* low-density non-crystalline InGaZnO<sub>4</sub> (mass density 4.75 g/cm³), In atom (bonded to 5 O at 2.04 to 2.28 Å), no defects, quench #2: DFT (r2SCAN) (remark: such values missed their lab check, which had only other elements; a learned potential made the glass) ¹¹⁵In C_Q -317 MHz, asymmetry parameter η of the electric field gradient tensor 0.76
* hydroxylated α-Al2O3(0001), with 15.3 bridging OH per nm², surface O atom (bonded to 2 Al, and to Si of the adsorbate; accepting an H bond from O; 0.1 Å above the adsorbate-free surface's top heavy atom) beside the adsorbed product of the step O-H* + SiH2(NEt2)2 → O-SiH2(NEt2)* + HNEt2, coverage 0.73 per nm²: r2SCAN ΔSCF on r2SCAN+rVV10 geometries (remark: its lab check passed, but had no case like this; the product may have lower forms) O 1s BE (vs. E<sub>vac</sub> of the adsorbate-free surface, one-point calibration to experiment) 535.17 eV, ΔBE(O 1s) vs. the substrate peak 0.93 eV, initial-state contribution to the O 1s core-level shift relative to the substrate peak 0.65 eV, O 1s final-state shift vs. the substrate line 0.28 eV